Computed values

Calculations on near-interface Sc_Hf in an a-HfO2/a-SiO2 stack (z = 0.0 Å into a-HfO2 (z = 0 at interface 2), bonding neighbors: 7 O) with HISS (remark: one site in one model; involves a charge at which the stack's own anions bond to each other; the same calculation in HSE06 missed its lab check) yield a transition level above valence band of amorphous HfO2 (+1/-1) of 1.16 eV.
With HSE06 hybrid DFT, we obtain for near-interface oxygen vacancy in a-HfO2/a-Al2O3 (z = 4.1 Å into a-HfO2 (z = 0 at interface 1), bonding neighbors: 3 Hf) (remark: one site in one model; not converged with the cell's size; a lower structure may be missing; this method missed its lab check) a transition level above valence band of amorphous HfO2 (+2/+1) of 3.34 eV, a transition level below conduction band of amorphous HfO2 (+2/+1) of 2.22 eV, a transition level above valence band of amorphous Al2O3 (+2/+1) of 3.51 eV and a transition level below conduction band of amorphous Al2O3 (+2/+1) of 1.93 eV.